A Ce dopant on a Ga site (Ce_Ga) in monoclinic Ga2O3 (octahedral Ga site, +1 charge state) was studied in PBEsol, where its interatomic separation r(Ce-O) for the 3 O atoms closest to Ce equals 2.15 Å, its radial force constant kr between Ce and each of its 3 nearest O neighbours equals 9.3 eV/Å², its interatomic distance r(Ce–O) to the 4th closest O atom equals 2.27 Å, its spring constant along the line from cerium to the 4th closest oxygen atom equals 5.7 eV/Å², its cerium–oxygen separation for the 5th to 6th closest neighbouring oxygen atoms equals 2.30 Å and its k_stretch(Ce–O) for the 5th–6th nearest O equals 4.6 eV/Å².